Computed values

| Formula | System | Theory | Bader charge of As (ground state) [e] | Change in the Bader charge of As (from the perfect crystal) [e] |
|---|---|---|---|---|
| zinc-blende gallium arsenide | Os_{Ga} center, charge +1, atom: As with 1 Os at 2.37 Å and 3 Ga at 2.50 Å, 2.4 Å from the defect | r2SCAN | -0.43 | 0.24 |